Simulation summary

When a (010)-oriented Al₂MoTi surface (Imm2) (12.6 Å thick film) is calculated with HSEsol, the computed band gap is 0.0 eV.
When a neutral Au-on-Y antisite in Y2AuIn8 (Cmmm) (33-atom cell) is calculated with HSE06, the density of electronic states g(E) within roughly 0.4 eV on either side of the Fermi level is 0.328 states/eV per atom.
When a (110)-oriented AgYMg₂ surface (F4̄3m) (9.9 Å thick film) is calculated with r2SCAN, the density of electronic states g(E) within roughly 0.2 eV on either side of the Fermi level is 0.683 states/eV per atom.
When ZnHgCd₂Te₄ (Amm2) is calculated with HSE06, the computed band gap is 1.1 eV.
When V₂SrBa₃O₈ (Amm2) is calculated with vdW-DF (remark: doubtful: it includes the strain energy of another functional's geometry), the formation energy per atom is -3.0 eV atom⁻¹.
When SnAu₂Ba₂As (P6̄m2) is calculated with PBEsol, the incompressibility is 53 GPa.
When a (010)-oriented Ni₄Co₂La₃ surface (C2/m) (5.9 Å thick film) is calculated with HSE06, the density of electronic states g(E) within roughly 0.2 eV on either side of the Fermi level is 0.312 states/eV per atom, the spin polarization near E_F is -15.00 % and the largest single-site spin moment (m_max) is 1.985 μB.
We ran r²SCAN+rVV10 on a neutral vacant I site in TlIO₃ (R3m) (45-atom supercell) and found that its total spin moment m_s of the cell is 1 μB and its largest single-site spin moment (m_max) is 0.333 μB.